DFT results

r²SCAN + T-matrix and Boltzmann transport predicts that Sn on Si's site in zinc-blende GeSi [F-43m] (ordered model, neutral, 1e20 defects/cm³) (remark: this method missed its lab check; the real, disordered material conducts heat much less well) has a phonon thermal conductivity k_ph at 300 K for a Casimir length of 20 nm of 8.39 W m-1 K-1, a phonon thermal conductivity k_ph at 300 K for a Casimir length of 100 nm of 17.7 W m-1 K-1 and a phonon thermal conductivity k_ph at 300 K for a Casimir length of 1000 nm of 31.1 W m-1 K-1.
ωB97M-V/C-PCM//B3LYP-D4 predicts that the aqueous reaction CH3COOH + Al(OH)2(OAl(OH)2(H2O))(H2O) → Al(OH)2(OC(O)(CH3))(H2O) + Al(OH)3(H2O) (un-ionized molecules at 1 M in pure water, without explicit solvation) (remark: checked against only a few measurements) has a reaction Gibbs energy Δ_rG at 25 °C of 32.4 kJ mol⁻¹.
ωB97M-V/SMD//B3LYP-D4 with 12 explicit outer waters gives [Zn(C3H3NS)(H2O)5]2+ (solvent: water) (octahedral, singlet, ligand bound by 1 ring N; ligand, in any protonation state: thiazole) a total IAO charge of the explicit outer hydration shell of 0.48 e.
scalar-relativistic MP2 gives the selenium–ruthenium neutral-atom pair in isolation (most stable electronic state found, E = 0 for the dissociated atoms) (remark: not checked against measurements; far from CCSD(T), as second order isn't enough) an interatomic potential energy U(r) at r = 1.5 Å of 11.17 eV and an interatomic potential energy U(r) at r = 1.6 Å of 4.786 eV.
HSE06 on r²SCAN+rVV10 geometries predicts that wurtzite-structure GaN with 8.33% of its cation sites occupied by La ((0001) film, in-plane biaxial strain -2%, a single quasi-random Ga44La4N48 configuration, best (lowest) unconstrained path found for reversing P in 48 f.u.) (remark: not checked against measurements) has a ΔE_sw (switching barrier) of 84.8 meV per formula unit.
HSE06 on r²SCAN+rVV10 geometries predicts that polar orthorhombic (Pca21) Hf0.5Zr0.5O2 with Ba on 3.12% of the cation sites and compensating vacancies on 1.56% of the O sites ((001) film at 0% biaxial strain, one quasi-random Zr16Hf15BaO63 cell) (remark: not checked against measurements) has a calculated E_gap (counting any defect levels) of 5.41 eV.
r2SCAN gives wurtzite GaN co-doped with Zn (16.7% of cation sites) and Ti (16.7% of cation sites) ((0001) film, in-plane biaxial strain +2%, a single quasi-random Ga32Zn8Ti8N48 configuration) (remark: not checked against measurements) an a-axis lattice parameter of 3.281 angstrom and a lattice constant c of 5.121 angstrom.
CCSD(T)//ωB97X-D3(BJ) predicts that ion-pair production in the gas phase (e + CoI2 → CoI⁺ + I⁻ + e) (remark: not checked against measurements) has a thermodynamic threshold (T = 0 K) of 8.31 eV.
RPBE on r²SCAN geometries predicts that Sb_Ti in a-Ti42C17N41 (mean across local environments, one per site) (remark: not checked against measurements; a learned potential made the glass; some hops differ from the host atom's; sites were chosen for an easy hop of the host's atom) has a binding energy with an adjacent titanium vacancy, positive when binding is favorable of 0.97 eV and an excess activation energy of vacancy-mediated hopping over Ti's own (hop barrier difference less vacancy binding) of -1.43 eV.
r²SCAN+rVV10 gives a single vanadium atom on free-standing graphene with a V2(555-777) defect (relaxed adsorption geometry) a V Bader charge of 1.16 e, a μ_V (Hirshfeld) of 2.85 μB, a total magnetic moment of 3 μB and a distance of closest approach between V and C atoms of 2.21 angstrom.
LAK on r²SCAN geometries gives a Zn atom (neighbours O at 1.90, 1.92 and 1.93 Å; nearest metal Zn at 2.94 Å; 2.36 Å from the defect) at an O vacancy (charge +1; the missing O was bonded to 4 Zn; nearest metals Zn at 1.8 Å, Zn at 2.4 Å, Zn at 2.5 Å, Zn at 2.5 Å and Ga at 3.2 Å) in amorphous Ga-Zn-O with Ga:Zn = 1:2 (remark: a learned potential made the glass; this form is never the stable one in HSE06) a site-projected s spin magnetisation (PAW sphere) of 0.005 electrons, a n_p↑ − n_p↓ within the atomic PAW sphere of 0.016 electrons and a d-orbital spin population in the atom's PAW sphere of 0.017 electrons.
PBE0-D3(BJ)//ωB97X-D3(BJ) gives the gas-phase dissociation InH3(NCMe) → InH3 + MeCN (NCMe: acetonitrile) (remark: not checked against measurements) a BDE at 0 K of 0.53 eV.
CCSD(T)//ωB97X-D3(BJ) predicts that ion-pair production in the gas phase (e + HNiPr2 → (CH3)2CHNHC(CH3)2⁺ + H⁻ + e) (parent molecule: diisopropylamine) (remark: not checked against measurements) has a thermodynamic threshold (T = 0 K) of 7.94 eV.
r2SCAN gives a Ga atom (bonded to 4 O; to 5 O without the defect; 2.40 Å from the defect) at an O vacancy (charge 0; the missing O was bonded to 3 Ga; nearest metals Ga at 1.6 Å, Ga at 1.7 Å, Ga at 2.4 Å, Ga at 2.8 Å and Ga at 3.2 Å) in amorphous In-Ga-Zn-O (In:Ga:Zn = 1:4:1) (remark: not checked against measurements; a learned potential made the glass; with the core hole its sign may differ) a Ga 1s BE shift (initial state only) vs. mean Ga BE of the defect-free film of 0.17 eV and an initial-state Ga 1s core-level shift (CLS) from the same atom's binding energy in the pristine structure of 0.13 eV.
LDA predicts that silicon-doped tetragonal-phase HfO2 (P42/nmc), doping level 3.12% of cation sites (0 GPa, Hf31SiO64 quasirandom supercell, single configuration) (remark: the same calculation in r2SCAN+rVV10 missed its lab check) has a relative energy (polar Pca2_1 phase = 0) of 22.6 meV per formula unit.
HSE06 ΔSCF on r²SCAN geometries predicts that a phosphorus-vacancy complex (V_Ge–P_Ge) in diamond-cubic Ge [Fd-3m, No. 227] (at the measured lattice, charge -3, atom: P with 3 Ge at 2.38 to 2.39 Å, part of the defect) (remark: such values missed their lab check, which had only other elements; one k-point can split like atoms by about 0.3 eV) has a P 2p core-level shift with respect to P_Ge in the +1 charge state of -1.59 eV.
transition-state theory on optB88-vdW//r²SCAN+rVV10 gives the reaction RuO4 → RuO3* + O* at a full inhibitor layer of ethanol (bound by EtOH → C2H5O* + ½ H2; 6.7 per nm²) on bare TiN(100) slab (in-plane cell area 1.78 nm², pressure of the gas 10 Pa) (remark: not checked against measurements; a higher saddle may lie on the way; a surface atom is drawn up, over an unknown barrier; from a constrained structure, not a true saddle; its electronic state is in doubt; the adsorbed precursor is ionized, so this holds only at about one per cell; with estimated vibrations) a base-10 logarithm of the per-site net rate in s⁻¹ at 150 °C, assuming no competing reactions of 4.3, a base-10 logarithm of the per-site net rate in s⁻¹ at 250 °C, assuming no competing reactions of 4.3 and a base-10 logarithm of the per-site net rate in s⁻¹ at 350 °C, assuming no competing reactions of 4.2.
ωB97X-D3(BJ) predicts that the gas-phase reaction MoO2Br2 + Si(CH3)(OSiH3)3 → MoO(OSi(OSiH3)3)(CH3)Br2 (second reactant: a molecular model of a methyl; surface modeled: a low-k organosilicate) has a change in entropy from reactants to products at 298 K and 1 bar of -195.4 J/(mol K) and a ZPE correction to ΔH_rxn of 5.9 kJ mol⁻¹.
HSE06 on r²SCAN+rVV10 geometries gives Hf0.5Zr0.5O2:La,F (antipolar Pbca, La = 6.25% of cations, F = 3.12% of anions) (0 GPa, Hf15Zr15La2O62F2 quasirandom supercell, single configuration) (remark: not checked against measurements) a shift of the highest occupied level from its position in the polar Pca2_1 phase, using anion alignment of 0.00 eV and a CBM relative to the polar Pca21 phase's CBM, anion-aligned of -0.17 eV.
harmonic transition-state theory on r²SCAN+rVV10//rev-vdW-DF2 predicts that the surface reaction SiH2Cl* → SiH2* + Cl* on the Si-terminated IrSi(011) surface (axes b < a < c) (remark: the same calculation in rev-vdW-DF2 missed its lab check on barriers) has a log10 of the forward rate constant in s⁻¹ at 200 °C of 11.4, a log10 of the forward rate constant in s⁻¹ at 300 °C of 11.7, a log10 of the forward rate constant in s⁻¹ at 400 °C of 11.9 and a log₁₀(k_−1/s⁻¹), reverse step, per site with θ = 1 for each reacting adsorbate, T = 300 °C of 8.1.
r²SCAN + T-matrix and Boltzmann transport gives Ge on As's site in zinc-blende InAs [F-43m] (charge -1, no free-carrier scattering) (remark: this method missed its lab check on dopants that give free carriers; the defect's scattering is probably a little low; the change in the bonds probably reaches beyond the atoms calculated; the host's gap nearly or wholly closes in this functional) a phononic thermal conductivity at 300 K with 1 × 10¹⁷ defects per cubic centimeter of 24.2 W m-1 K-1, a κ_L at 300 K with 1 × 10¹⁸ defects/cm³ of 24.1 W m-1 K-1, a κ_ph (T = 300 K, n_def = 1 × 10¹⁹ cm⁻³) of 23.8 W m-1 K-1, a lattice thermal conductivity κ_L (300 K, 1e20 defects/cm³) of 21.6 W m-1 K-1 and a κ_ph (T = 300 K, n_def = 1 × 10²¹ cm⁻³) of 14.8 W m-1 K-1.
RPBE//r²SCAN+rVV10 predicts that the etch step HCl(g) → Cl (on 1 Ga) + H (on 1 O) (HCl splitting its H-Cl bond, starting over Zn and O) on a-InGaZnO4 with 6.9 OH/nm² (cell area 1.16 nm²) (remark: not checked against measurements; one patch of a glass that a learned potential made; the surface is metastable, as it has a lower form) has an E(product) − E(separated reactants) of -0.36 eV.
a collision-limit estimate on CCSD(T)//PBE0-D3(BJ) predicts that the gas-phase reaction Zr(NH2)2(NMe2)2 → Zr(NH2)(NMe2)2 + NH2 (remark: not checked against measurements) has a log10(k∞,max/s⁻¹) at 200 °C of -27.5, a log10(k∞,max/s⁻¹) at 300 °C of -19.7 and a log10(k∞,max/s⁻¹) at 400 °C of -14.2.
one-shot HSE06 on r²SCAN+rVV10 orbitals and geometries gives a freestanding nanosheet of polar Pmn2_1-phase HfO2 with (010) faces and 2 cation layers (pristine surface, indexed using lattice parameters 3.4, 5.1 and 3.8 Å) (remark: not checked against measurements; the k-mesh can miss a band edge) a bulk-referenced electron affinity (average of the two surfaces) of 2.52 eV.
HSE06 predicts that interstitial arsenic (As_i) in ZB GaAs (most stable configuration of each charge state) has a min eig(P_ij), elastic dipole tensor, q = -1, E_F − E_VBM = 0 (positive for expansion) of 8.4 eV, a middle eigenvalue of the elastic dipole tensor, charge state -1, E_F at the valence band maximum (positive for lattice expansion) of 11.9 eV and a most positive principal value of the elastic dipole tensor for charge state -1, Fermi level pinned at the VBM (positive for an expansive defect) of 16.9 eV.
PBEsol predicts that wurtzite GaN co-doped with Mg (8.33% of cation sites) and Zr (8.33% of cation sites) (0 GPa, Ga40Mg4Zr4N48 quasirandom supercell, single configuration) (remark: not checked against measurements) has an a-axis lattice parameter of 3.237 angstrom and a lattice constant c of 5.201 angstrom.
CCSD(T)//ωB97X-D3(BJ) gives the removal of NH3 from gaseous Ru(CO)2(NH3) to leave Ru(CO)2 (remark: not checked against measurements) a BDE at 0 K of 1.48 eV.
ωB97M-V/SMD//B3LYP-D4 with no outer waters predicts that [Fe(C5H7O2)(H2O)4]2+ (solvent: water) (octahedral, sextet, ligand bound by 2 carbonyl O; ligand, in any protonation state: acetylacetonate) has a lowest Wiberg bond order from Fe to the ligand's carbonyl O of 0.39, a highest Wiberg bond order from Fe to the ligand's carbonyl O of 0.42, a smallest Wiberg bond order among the Fe–OH2 bonds of 0.20 and a WBI_max(Fe–OH₂) of 0.23.
PBEsol predicts that the perovskite modification of KTaO3 (film orientation: (001), biaxial strain: -3%, space group: P4mm, axes: pseudocubic with a ≤ b, single domain, fixed strain, 0 K) (remark: the same calculation in r2SCAN+rVV10 missed its lab check; functionals give different space groups; r2SCAN+rVV10 missed a lab check of how strain shifts anatase's soft mode; the soft mode is very sensitive to the pseudopotentials) has a change in out-of-plane polarization from 0 to 1 MV/cm, for the softer sign of the field of 1.32 μC cm⁻² and an electrostatic energy density stored at 1 MV/cm in the dielectrically softer direction along the film normal of 0.65 J/cm³.
HSE06 on r²SCAN geometries gives an O atom (bonded to 1 Ga and 2 Zn at 1.82 to 1.95 Å) in amorphous In-Ga-Zn-O (In:Ga:Zn = 5:1:6) (quenched sample no. 2, free of defects) (remark: such values missed their lab check; a learned potential made the glass) an oxygen-17 quadrupolar coupling C_Q of 4.18 MHz.
rev-vdW-DF2 predicts that Mo(NH)I2* dissociation to MoNI2* and H* on the Mo/N termination of β-Mo2N(001) has a N-H bond length in the transition state (breaking bond) of 1.39 angstrom, a ν‡ (magnitude of the imaginary frequency, fixed slab) of 1282 cm⁻¹, a net charge on the adsorbate at the saddle point (Bader partitioning) of -1.21 e and a ΔZPE‡ (forward) of -0.18 eV.
HSE06 on r²SCAN geometries gives an O atom (bonded to 2 Ga and 2 Zn; 3.00 Å from the defect) at an O vacancy holding one H (charge -1; as H on metal; the missing O was bonded to 2 Ga and 2 Zn; nearest metals Ga at 1.8 Å, Ga at 2.2 Å, Zn at 2.4 Å, Zn at 2.6 Å and Zn at 2.9 Å) in amorphous In-Ga-Zn-O (In:Ga:Zn = 1:3:6) (remark: such values missed their lab check; a learned potential made the glass; metals trap two of the electrons, and in HSE06 such forms are almost never as stable as charge +1) an oxygen-17 quadrupolar coupling C_Q of 2.99 MHz.